Calculations on the KCu4Se3(101) surface (P4/mmm, #123) with r²SCAN yield a surface energy σ of 0.29 J/m2.